Q: What does DFT (PBEsol) give for the orthorhombic CoCuSi2(100) surface in #31 (slab thickness = 10.2 Å) (remark: doubtful: it includes the strain energy of another functional's geometry)?
A: The γ_surf is 1.9 J m-2.

Task: estimate the PBEsol+D3(BJ) result for monoclinic InGaSb2 in #8 (remark: doubtful: it includes the strain energy of another functional's geometry).
Answer: enthalpy of formation 0.0 eV/atom

Task: estimate the DFT (PBEsol) result for the orthorhombic FeNi2Zn(110) surface in #47 (slab thickness = 4.1 Å).
Answer: E_vac − EF 4.8 eV

Task: estimate the DFT (PBE) result for the γ-molybdenum monocarbide(11-20) surface in #187 (slab thickness = 5.8 Å) (remark: doubtful: it includes the strain energy of another functional's geometry).
Answer: γ_surf 3.5 J m-2